{"formula": "MoIr2Co", "sg": "I4/mmm", "case": "(100) surface, 3.8 Å film", "xc": "vdW-DF-cx", "net magnetization [Bohr magnetons per atom]": 0.48}
{"formula": "triuranium silicide", "sg": "I4/mcm, #140", "case": "(101) surface, 4.8 Å thick film", "xc": "r2SCAN", "⟨d_NN⟩ [Å]": 2.663, "slab thickness between the outermost nuclei [Å]": 2.954, "minimum nearest-neighbour distance [Å]": 2.565}
{"formula": "SrTaIr2Al", "sg": "I-4m2, #119", "case": "Zn(Al), sublattice concentration 1/5", "xc": "PBEsol", "energy of substitution [eV]": 0.99}
{"formula": "K3H2F", "sg": "Immm, #71", "xc": "SCAN+rVV10", "volume [Å³ per atom]": 20.4}
{"formula": "Ta2CrS6", "sg": "C2/m", "xc": "rVV10", "net magnetization [Bohr magnetons per atom]": 0.27}
{"formula": "BaCaPb", "sg": "Pnma, #62", "xc": "HSE06", "calculated maximum bandgap in the neighbourhood of the Fermi energy [eV]": 0.736, "calculated occupied-unoccupied gap [eV]": 0.736}
{"formula": "MgMoF5", "sg": "C2/c, #15", "case": "v(F)⁰ (site 1 of 3), 28-atom supercell", "xc": "r2SCAN", "remark": "not the ground state", "maximum local spin moment [μB]": 1.957}
{"formula": "V3Si2", "sg": "P4/mbm, #127", "case": "(100) surface, 9.5 Å thick film", "xc": "PBEsol", "WF [eV]": 4.55}